First-principles data

1. VMoNi8 (P4/m), +1.6% uniaxial strain along [100], other dimensions held: r2SCAN+SOC average DOS within approximately ±0.2 eV of the Fermi level 1.118 states/eV per atom